r2SCAN+rVV10 gives C15H12F2N4O (P-1) a mean C Bader volume of 10.0 Å^3, a mean H Bader volume of 6.0 Å^3, a mean O Bader volume of 17.2 Å^3, a mean N Bader volume of 13.1 Å^3 and a mean F Bader volume of 15.6 Å^3.

r²SCAN predicts that As2Bi3NaO10 (P1) has a mean Na Bader volume of 8.7 Å^3, a mean Bi Bader volume of 19.2 Å^3, a mean As Bader volume of 7.9 Å^3 and a mean O Bader volume of 15.4 Å^3.

r²SCAN predicts that Hf6Ir5Mo (Cmmm) has a mean Hf Bader volume of 12.6 Å^3, a mean Mo Bader volume of 19.3 Å^3 and a mean Ir Bader volume of 22.9 Å^3.

r²SCAN predicts that ScGaO3 (P63/mmc) has a mean Sc Bader volume of 8.4 Å^3, a mean Ga Bader volume of 7.8 Å^3 and a mean O Bader volume of 12.9 Å^3.

r²SCAN gives MnPt5 (P-62m) a mean Mn Bader volume of 9.8 Å^3 and a mean Pt Bader volume of 16.3 Å^3.

r2SCAN+U gives Ca3Mn2O12Si3 (I41/a) a mean Ca Bader volume of 11.1 Å^3, a mean Mn Bader volume of 7.8 Å^3, a mean Si Bader volume of 2.9 Å^3 and a mean O Bader volume of 13.5 Å^3.

r²SCAN predicts that BiCaO3 (R3) has a mean Ca Bader volume of 12.2 Å^3, a mean Bi Bader volume of 16.2 Å^3 and a mean O Bader volume of 15.2 Å^3.

r²SCAN predicts that InRu2Sc3 (P4/mmm) has a mean Sc Bader volume of 10.9 Å^3, a mean Ru Bader volume of 24.5 Å^3 and a mean In Bader volume of 28.2 Å^3.

r²SCAN predicts that NbSbZr3 (C2/m) has a mean Zr Bader volume of 18.9 Å^3, a mean Nb Bader volume of 23.3 Å^3 and a mean Sb Bader volume of 28.3 Å^3.

r²SCAN gives Ga15InMg4 (P4/mmm) a mean Mg Bader volume of 6.3 Å^3, a mean In Bader volume of 21.2 Å^3 and a mean Ga Bader volume of 21.3 Å^3.

r²SCAN predicts that In4Zr5 (P63/mcm) has a mean Zr Bader volume of 18.6 Å^3 and a mean In Bader volume of 27.2 Å^3.

r2SCAN+rVV10 predicts that K2TeS4 (C2/m) has a mean K Bader volume of 20.4 Å^3, a mean Te Bader volume of 32.2 Å^3 and a mean S Bader volume of 27.9 Å^3.

r²SCAN gives Ni3PtY4 (Pm) a mean Y Bader volume of 16.5 Å^3, a mean Ni Bader volume of 23.2 Å^3 and a mean Pt Bader volume of 29.7 Å^3.

r2SCAN+U predicts that AlCa2O6W (P21/c) has a mean Ca Bader volume of 11.2 Å^3, a mean Al Bader volume of 3.2 Å^3, a mean W Bader volume of 9.4 Å^3 and a mean O Bader volume of 12.5 Å^3.

r²SCAN predicts that Mg3Sn5 (Cmmm) has a mean Mg Bader volume of 7.9 Å^3 and a mean Sn Bader volume of 34.6 Å^3.

r2SCAN+rVV10 gives AuCl4Rb (C2/c) a mean Rb Bader volume of 27.2 Å^3, a mean Au Bader volume of 21.5 Å^3 and a mean Cl Bader volume of 30.0 Å^3.

r2SCAN+rVV10 gives Ca2MgTe4Y (P2/m) a mean Ca Bader volume of 14.7 Å^3, a mean Y Bader volume of 17.1 Å^3, a mean Mg Bader volume of 7.1 Å^3 and a mean Te Bader volume of 45.9 Å^3.

r²SCAN predicts that CrKO8Se2 (C2/m) has a mean K Bader volume of 20.1 Å^3, a mean Cr Bader volume of 7.7 Å^3, a mean Se Bader volume of 8.4 Å^3 and a mean O Bader volume of 15.8 Å^3.

r²SCAN gives LiPO3 (P21/c) a mean Li Bader volume of 3.3 Å^3, a mean P Bader volume of 2.9 Å^3 and a mean O Bader volume of 17.4 Å^3.

r²SCAN predicts that CoCr2Pd9 (P4/mmm) has a mean Cr Bader volume of 10.7 Å^3, a mean Co Bader volume of 11.1 Å^3 and a mean Pd Bader volume of 15.8 Å^3.

r²SCAN gives Au8Ni4Sr (I4/mmm) a mean Sr Bader volume of 16.2 Å^3, a mean Ni Bader volume of 11.5 Å^3 and a mean Au Bader volume of 19.3 Å^3.

r²SCAN predicts that FeNi4 (Immm) has a mean Fe Bader volume of 10.3 Å^3 and a mean Ni Bader volume of 10.9 Å^3.

r2SCAN+rVV10 predicts that CH3N4NaO2 (P21/c) has a mean Na Bader volume of 8.3 Å^3, a mean C Bader volume of 4.3 Å^3, a mean O Bader volume of 18.4 Å^3, a mean N Bader volume of 12.6 Å^3 and a mean H Bader volume of 2.0 Å^3.

r²SCAN gives AuInMg4 (Pmmm) a mean Mg Bader volume of 8.4 Å^3, a mean Au Bader volume of 48.9 Å^3 and a mean In Bader volume of 50.8 Å^3.